Calculated properties

## half-Heusler NbIrSn
PET-OMAD-S (machine-learned potential) results
shear modulus (Hill average): 60.62 GPa
Young's modulus (Hill average): 163.4 GPa
elastic constant C11: 255.4 GPa
elastic constant C12: 141.6 GPa
elastic constant C44: 63.22 GPa
Poisson's ratio (Hill average): 0.348

## LiSb3O4Cl2 (space group Amm2)
MACE-MPA-0 (machine-learned potential) results
shear modulus (Hill average): 14.76 GPa
Young's modulus (Hill average): 39.07 GPa
Poisson's ratio (Hill average): 0.323
longitudinal speed of sound in a polycrystal: 3.398 km/s
transverse speed of sound in a polycrystal: 1.736 km/s
elastic Debye temperature: 224.4 K

## Mg3Al2O6 (space group R3m)
PET-MAD-S 1.6 (machine-learned potential) results
shear modulus (Hill average): 59.11 GPa
Young's modulus (Hill average): 158.1 GPa
elastic constant C11: 246.5 GPa
elastic constant C12: 152.2 GPa
elastic constant C13: 91.70 GPa
elastic constant C33: 295.7 GPa

## MgSO4 (space group I4_1/amd)
r²SCAN results
shear modulus (Hill average): 53.44 GPa
Young's modulus (Hill average): 136.9 GPa
elastic constant C11: 162.0 GPa
elastic constant C12: 31.46 GPa
elastic constant C13: 86.74 GPa

## LiCaIrH6 (space group F-43m)
MACE-MPA-0 (machine-learned potential) results
shear modulus (Hill average): 27.28 GPa
Young's modulus (Hill average): 68.34 GPa
elastic constant C11: 85.35 GPa
elastic constant C12: 26.43 GPa
elastic constant C44: 25.91 GPa
Poisson's ratio (Hill average): 0.253

## HfRhPtMg (space group I-4m2)
PET-OMat-S (machine-learned potential) results
shear modulus (Hill average): 60.30 GPa
Young's modulus (Hill average): 160.7 GPa
elastic constant C11: 213.8 GPa
elastic constant C12: 112.4 GPa
elastic constant C13: 143.2 GPa
elastic constant C33: 215.8 GPa

## TiVC2 (space group R3m)
SevenNet-0 (machine-learned potential) results
shear modulus (Hill average): 108.0 GPa
Young's modulus (Hill average): 287.1 GPa
elastic constant C11: 407.4 GPa
elastic constant C12: 185.8 GPa
elastic constant C13: 204.9 GPa
elastic constant C33: 548.0 GPa

## Ga2AlP2Sb (space group I-4m2)
PET-OMAD-S (machine-learned potential) results
shear modulus (Hill average): 35.64 GPa
Young's modulus (Hill average): 90.95 GPa
elastic constant C11: 121.3 GPa
elastic constant C12: 30.91 GPa
elastic constant C13: 51.38 GPa
elastic constant C33: 99.30 GPa

## PtZn2Si (space group P6_3/mmc)
PET-OMat-S (machine-learned potential) results
shear modulus (Hill average): 36.32 GPa
Young's modulus (Hill average): 99.53 GPa
elastic constant C11: 212.3 GPa
elastic constant C12: 154.7 GPa
elastic constant C13: 55.66 GPa
elastic constant C33: 211.8 GPa

## TiNbAl4 (space group Amm2)
SevenNet-l3i5 (machine-learned potential) results
shear modulus (Hill average): 41.78 GPa
Young's modulus (Hill average): 112.4 GPa
Poisson's ratio (Hill average): 0.346
longitudinal speed of sound in a polycrystal: 6.441 km/s
transverse speed of sound in a polycrystal: 3.128 km/s
elastic Debye temperature: 414.2 K

## Cs2Mg2SbBi (space group P4mm)
PET-OMat-S (machine-learned potential) results
shear modulus (Hill average): 10.84 GPa
Young's modulus (Hill average): 26.31 GPa
elastic constant C11: 38.79 GPa
elastic constant C12: 6.81 GPa
elastic constant C13: 9.14 GPa
elastic constant C33: 17.85 GPa

## Mg3HgZn4S8 (space group P3m1)
PET-MAD-S 1.6 (machine-learned potential) results
shear modulus (Hill average): 23.85 GPa
Young's modulus (Hill average): 63.76 GPa
elastic constant C11: 97.37 GPa
elastic constant C12: 50.50 GPa
elastic constant C13: 42.75 GPa
elastic constant C33: 118.5 GPa

## ZnTaVO6 (space group P1)
HSE06 results
shear modulus (Hill average): 24.45 GPa
Young's modulus (Hill average): 59.09 GPa
highest zone-centre vibration of the computed cell: 1034 cm⁻¹
Poisson's ratio (Hill average): 0.208
longitudinal speed of sound in a polycrystal: 3.640 km/s
transverse speed of sound in a polycrystal: 2.210 km/s

## Ga2Al3As5 (space group C2)
PET-OMAD-S (machine-learned potential) results
shear modulus (Hill average): 36.68 GPa
Young's modulus (Hill average): 92.75 GPa
Poisson's ratio (Hill average): 0.265
Vickers hardness (empirical estimate): 5.538 GPa
longitudinal speed of sound in a polycrystal: 5.147 km/s
transverse speed of sound in a polycrystal: 2.913 km/s

## Cd5SSe3Te (space group R3m)
SevenNet-l3i5 (machine-learned potential) results
shear modulus (Hill average): 18.89 GPa
Young's modulus (Hill average): 51.32 GPa
elastic constant C11: 83.38 GPa
elastic constant C12: 51.18 GPa
elastic constant C13: 45.11 GPa
elastic constant C33: 92.33 GPa

## Sc3AsS2 (space group Immm)
SevenNet-0 (machine-learned potential) results
shear modulus (Hill average): 32.31 GPa
Young's modulus (Hill average): 85.56 GPa
Poisson's ratio (Hill average): 0.324
longitudinal speed of sound in a polycrystal: 5.558 km/s
transverse speed of sound in a polycrystal: 2.835 km/s
elastic Debye temperature: 355.3 K

## Pd5Sn (space group R32)
PET-OMat-S (machine-learned potential) results
shear modulus (Hill average): 37.07 GPa
Young's modulus (Hill average): 102.6 GPa
elastic constant C11: 207.8 GPa
elastic constant C12: 141.4 GPa
elastic constant C13: 99.22 GPa
elastic constant C33: 233.7 GPa

## GaB4P4Sb (space group I-4)
PET-OMat-S (machine-learned potential) results
shear modulus (Hill average): 99.06 GPa
Young's modulus (Hill average): 233.9 GPa
elastic constant C11: 238.6 GPa
elastic constant C12: 53.66 GPa
elastic constant C13: 71.43 GPa
elastic constant C33: 228.7 GPa

## LaScCu2O4 (space group P-3m1)
SevenNet-l3i5+D3(BJ) (machine-learned potential) results
shear modulus (Hill average): 20.45 GPa
Young's modulus (Hill average): 57.66 GPa
elastic constant C11: 126.8 GPa
elastic constant C12: 66.12 GPa
elastic constant C13: 93.51 GPa
elastic constant C33: 289.7 GPa

## MgCd2O3 (space group P-3m1)
PET-OMAD-S (machine-learned potential) results
shear modulus (Hill average): 61.13 GPa
Young's modulus (Hill average): 160.4 GPa
elastic constant C11: 224.9 GPa
elastic constant C12: 93.39 GPa
elastic constant C13: 100.5 GPa
elastic constant C33: 242.2 GPa

## Ga7P3As4 (space group R3m)
PET-OMAD-S (machine-learned potential) results
shear modulus (Hill average): 40.16 GPa
Young's modulus (Hill average): 101.1 GPa
elastic constant C11: 132.0 GPa
elastic constant C12: 43.95 GPa
elastic constant C13: 34.16 GPa
elastic constant C33: 140.9 GPa

## Cs2Mg2CuAgSe4 (space group C2/m)
PBEsol results
shear modulus (Hill average): 10.49 GPa
Young's modulus (Hill average): 27.08 GPa
highest zone-centre vibration of the computed cell: 335.8 cm⁻¹
Poisson's ratio (Hill average): 0.290
longitudinal speed of sound in a polycrystal: 2.752 km/s
transverse speed of sound in a polycrystal: 1.495 km/s

## GeZr4S3Se7 (space group P3m1)
rVV10 results
shear modulus (Hill average): 19.85 GPa
Young's modulus (Hill average): 50.24 GPa
elastic constant C11: 107.8 GPa
elastic constant C12: 28.76 GPa
elastic constant C13: 12.26 GPa
elastic constant C33: 40.39 GPa

## K2AlTlI6 (space group R3)
PET-OMat-S (machine-learned potential) results
shear modulus (Hill average): 4.32 GPa
Young's modulus (Hill average): 11.54 GPa
elastic constant C11: 19.22 GPa
elastic constant C12: 12.31 GPa
elastic constant C13: 7.80 GPa
elastic constant C33: 13.95 GPa

## CdGa4Bi4Se (space group R3m)
PET-OMat-S+D3(BJ) (machine-learned potential) results
shear modulus (Hill average): 18.42 GPa
Young's modulus (Hill average): 48.01 GPa
elastic constant C11: 69.51 GPa
elastic constant C12: 27.93 GPa
elastic constant C13: 23.87 GPa
elastic constant C33: 75.76 GPa

## In2S2Te (space group I41md)
PBEsol results
shear modulus (Hill average): 10.65 GPa
Young's modulus (Hill average): 26.31 GPa
elastic constant C11: 33.65 GPa
elastic constant C12: 7.81 GPa
elastic constant C13: 8.93 GPa

## WPt2Ni (space group I4/mmm)
SevenNet-l3i5 (machine-learned potential) results
shear modulus (Hill average): 87.14 GPa
Young's modulus (Hill average): 235.9 GPa
elastic constant C11: 322.6 GPa
elastic constant C12: 242.4 GPa
elastic constant C13: 221.7 GPa
elastic constant C33: 405.5 GPa

## HfTi3Ga4Sb4 (space group I4mm)
PET-OMat-S (machine-learned potential) results
shear modulus (Hill average): 38.08 GPa
Young's modulus (Hill average): 98.74 GPa
highest zone-centre vibration of the computed cell: 241.4 cm⁻¹
energy of mixing from TiGaSb and HfGaSb in the P4/nmm structure: 9.742 meV/atom
Poisson's ratio (Hill average): 0.296
longitudinal speed of sound in a polycrystal: 4.183 km/s

## Ba3Mg2Cu2Bi4 (space group P-3m1)
PBEsol results
shear modulus (Hill average): 24.52 GPa
Young's modulus (Hill average): 60.88 GPa
elastic constant C11: 76.47 GPa
elastic constant C12: 26.75 GPa
elastic constant C13: 23.22 GPa
elastic constant C33: 57.98 GPa

## La6N2O2SeS3 (space group Cm)
SevenNet-0 (machine-learned potential) results
shear modulus (Hill average): 30.54 GPa
Young's modulus (Hill average): 78.58 GPa
highest zone-centre vibration of the computed cell: 471.5 cm⁻¹
energy of mixing from La3NOS2 and La3NOSe2 in the C2/m structure: 8.856 meV/atom
Poisson's ratio (Hill average): 0.286
longitudinal speed of sound in a polycrystal: 4.341 km/s

## LaAuPdIn (space group R3m)
PET-OMat-S (machine-learned potential) results
shear modulus (Hill average): 19.31 GPa
Young's modulus (Hill average): 53.10 GPa
elastic constant C11: 103.9 GPa
elastic constant C12: 73.22 GPa
elastic constant C13: 53.10 GPa
elastic constant C33: 82.50 GPa

## BaAs2P (space group C2/m)
MACE-MPA-0 (machine-learned potential) results
shear modulus (Hill average): 15.57 GPa
Young's modulus (Hill average): 40.67 GPa
Poisson's ratio (Hill average): 0.306
longitudinal speed of sound in a polycrystal: 3.396 km/s
transverse speed of sound in a polycrystal: 1.796 km/s
elastic Debye temperature: 198.3 K